First-principles data

Q: What does HSE give for BaNiGe2 (R-3m, rhombohedral)?
A: The theoretical band gap is 0.00 eV.

Task: estimate the LDA result for a sheet of ZrVSe4 (P2/m) (1 layer).
Answer: theoretical band gap 0.00 eV